First-principles data

Within r2SCAN, MgPd₅Cd₂ in I4/mmm, tetragonal is found to have an elastic constant C33 of 147.6 GPa, an elastic constant C44 of 82.35 GPa, a Poisson's ratio (Hill average) of 0.365, a longitudinal speed of sound in a polycrystal of 4.319 km/s, a transverse speed of sound in a polycrystal of 1.992 km/s and an elastic Debye temperature of 264.8 K. Within PBEsol, UNiSb in P6₃/mmc, hexagonal is found to have an elastic constant C33 of 169.7 GPa, an elastic constant C44 of 89.18 GPa, a largest spin moment on one atom of 1.712 μB and a Poisson's ratio (Hill average) of 0.382. Within PBEsol+D3(BJ), Ba₂SbBr in R-3m, rhombohedral (in the unit cell of Ba₂BiBr) (remark: doubtful: it relaxed to a cell whose proportions differ from the given one's by over 8%) is found to have an elastic constant C33 of 20.06 GPa, an elastic constant C44 of 28.77 GPa, a Poisson's ratio (Hill average) of 0.264, a longitudinal speed of sound in a polycrystal of 2.836 km/s, a transverse speed of sound in a polycrystal of 1.605 km/s and an elastic Debye temperature of 158.2 K. Within PBEsol, Na₂CdSTe in P3m1, trigonal is found to have an elastic constant C33 of 33.99 GPa, an elastic constant C44 of 14.31 GPa, a Poisson's ratio (Hill average) of 0.287, a longitudinal speed of sound in a polycrystal of 3.384 km/s, a transverse speed of sound in a polycrystal of 1.851 km/s and an elastic Debye temperature of 207.9 K. Within PBEsol, CuTi₄Al₅ in P4/mmm, tetragonal is found to have an elastic constant C33 of 159.8 GPa, an elastic constant C44 of 118.0 GPa, a Poisson's ratio (Hill average) of 0.263, a longitudinal speed of sound in a polycrystal of 7.083 km/s, a transverse speed of sound in a polycrystal of 4.014 km/s and an elastic Debye temperature of 536.5 K. ordered PbS₀.₂₅Se₀.₇₅ in R-3m, rhombohedral was studied in PBEsol, where its elastic constant C33 equals 79.30 GPa, its elastic constant C44 equals 48.98 GPa, its Poisson's ratio (Hill average) equals 0.265, its longitudinal speed of sound in a polycrystal equals 3.428 km/s, its transverse speed of sound in a polycrystal equals 1.938 km/s and its elastic Debye temperature equals 212.1 K. CaLaRu₄Ge₄ in P4/mmm, tetragonal was studied in r2SCAN, where its elastic constant C33 equals 158.1 GPa, its elastic constant C44 equals 53.16 GPa, its Poisson's ratio (Hill average) equals 0.280, its longitudinal speed of sound in a polycrystal equals 5.022 km/s, its transverse speed of sound in a polycrystal equals 2.778 km/s and its elastic Debye temperature equals 348.6 K. Within HSE06, SrLa₂SnO₆ in R-3, rhombohedral is found to have an elastic constant C33 of 150.6 GPa, an elastic constant C44 of 40.85 GPa, a Poisson's ratio (Hill average) of 0.278, a longitudinal speed of sound in a polycrystal of 5.203 km/s, a transverse speed of sound in a polycrystal of 2.886 km/s and an elastic Debye temperature of 382.4 K. Within PBEsol, Nb2VW3 in P4/mmm is found to have an elastic constant C33 of 404.9 GPa, an elastic constant C44 of 56.24 GPa, a Poisson's ratio (Hill average) of 0.362, a longitudinal speed of sound in a polycrystal of 5.059 km/s, a transverse speed of sound in a polycrystal of 2.350 km/s and an elastic Debye temperature of 314.5 K. HgScAu in P-62m was studied in r2SCAN, where its elastic constant C33 equals 98.23 GPa, its elastic constant C44 equals 35.12 GPa, its Poisson's ratio (Hill average) equals 0.367, its longitudinal speed of sound in a polycrystal equals 3.396 km/s, its transverse speed of sound in a polycrystal equals 1.555 km/s and its elastic Debye temperature equals 192.0 K. Within HSE06, cadmium indate (CdIn₂O₄) in P-42m, tetragonal is found to have an elastic constant C33 of 91.50 GPa, an elastic constant C44 of 33.97 GPa and a Poisson's ratio (Hill average) of 0.361. Within PBEsol, Zr₃PtNiAgAl₃ in P-6, hexagonal is found to have an elastic constant C33 of 165.6 GPa, an elastic constant C44 of 91.28 GPa, a Poisson's ratio (Hill average) of 0.336, a longitudinal speed of sound in a polycrystal of 5.279 km/s, a transverse speed of sound in a polycrystal of 2.624 km/s and an elastic Debye temperature of 340.3 K. Within r2SCAN, BaSb₄O₆ in P4/mmm, tetragonal (in the unit cell of BaV₄O₆) is found to have an elastic constant C33 of 597.7 GPa, an elastic constant C44 of 63.01 GPa, a Poisson's ratio (Hill average) of 0.392, a longitudinal speed of sound in a polycrystal of 7.728 km/s, a transverse speed of sound in a polycrystal of 3.259 km/s and an elastic Debye temperature of 494.2 K. Within PBEsol, TaMo₂N₃ in R32, rhombohedral is found to have an elastic constant C33 of 781.0 GPa, an elastic constant C44 of 164.4 GPa, a Poisson's ratio (Hill average) of 0.270, a longitudinal speed of sound in a polycrystal of 7.515 km/s, a transverse speed of sound in a polycrystal of 4.218 km/s and an elastic Debye temperature of 645.4 K. Mg2PbCl6 in P-31m was studied in HSE06, where its elastic constant C33 equals 46.08 GPa, its elastic constant C44 equals 19.10 GPa, its Poisson's ratio (Hill average) equals 0.315, its longitudinal speed of sound in a polycrystal equals 4.131 km/s, its transverse speed of sound in a polycrystal equals 2.147 km/s and its elastic Debye temperature equals 243.3 K. TiInCl6 in R-3 was studied in LDA, where its elastic constant C33 equals 73.36 GPa, its elastic constant C44 equals 30.17 GPa, its Poisson's ratio (Hill average) equals 0.254, its longitudinal speed of sound in a polycrystal equals 4.469 km/s, its transverse speed of sound in a polycrystal equals 2.567 km/s and its elastic Debye temperature equals 304.3 K. InGa3N4 in R3m was studied in r2SCAN, where its elastic constant C33 equals 369.8 GPa, its elastic constant C44 equals 73.24 GPa, its Poisson's ratio (Hill average) equals 0.284, its Vickers hardness (empirical estimate) equals 13.32 GPa, its longitudinal speed of sound in a polycrystal equals 6.797 km/s and its transverse speed of sound in a polycrystal equals 3.731 km/s. Sc₃C₂ in P-3m1, trigonal was studied in HSE06, where its elastic constant C33 equals 90.85 GPa, its elastic constant C44 equals 11.83 GPa and its Poisson's ratio (Hill average) equals 0.285. CsK5P2 in P3m1 was studied in LDA, where its elastic constant C33 equals 41.46 GPa, its elastic constant C44 equals 6.60 GPa, its Poisson's ratio (Hill average) equals 0.316, its longitudinal speed of sound in a polycrystal equals 3.533 km/s, its transverse speed of sound in a polycrystal equals 1.832 km/s and its elastic Debye temperature equals 190.3 K. Within HSE06, CuAl₃P₂S₂ in P-4m2, tetragonal (in the unit cell of CuAl₃P₂Se₂) is found to have an elastic constant C33 of 88.27 GPa, an elastic constant C44 of 48.78 GPa, a Poisson's ratio (Hill average) of 0.215, a longitudinal speed of sound in a polycrystal of 6.491 km/s, a transverse speed of sound in a polycrystal of 3.909 km/s and an elastic Debye temperature of 465.0 K. Ta2AuNiCu2In2 in P-4m2 was studied in HSE06, where its elastic constant C33 equals 197.2 GPa, its elastic constant C44 equals 82.58 GPa, its Poisson's ratio (Hill average) equals 0.364, its longitudinal speed of sound in a polycrystal equals 4.255 km/s, its transverse speed of sound in a polycrystal equals 1.967 km/s and its elastic Debye temperature equals 262.0 K. Pt5Li in P4/mmm (on the lattice of Pt5Cu) was studied in HSE06, where its elastic constant C33 equals 123.5 GPa, its elastic constant C44 equals 64.21 GPa, its Poisson's ratio (Hill average) equals 0.326, its longitudinal speed of sound in a polycrystal equals 3.315 km/s, its transverse speed of sound in a polycrystal equals 1.683 km/s and its elastic Debye temperature equals 229.7 K. Within PBEsol, Mg₂Y₃Al in P-3m1, trigonal is found to have an elastic constant C33 of 120.9 GPa, an elastic constant C44 of 27.07 GPa, a Poisson's ratio (Hill average) of 0.253, a longitudinal speed of sound in a polycrystal of 4.951 km/s, a transverse speed of sound in a polycrystal of 2.849 km/s and an elastic Debye temperature of 322.1 K. Lu₂AsTe in P6₃/mmc, hexagonal (in the unit cell of Sc₂AsTe) was studied in r2SCAN, where its elastic constant C33 equals 181.5 GPa, its elastic constant C44 equals 99.25 GPa, its Poisson's ratio (Hill average) equals 0.261, its longitudinal speed of sound in a polycrystal equals 4.458 km/s, its transverse speed of sound in a polycrystal equals 2.534 km/s and its elastic Debye temperature equals 295.6 K.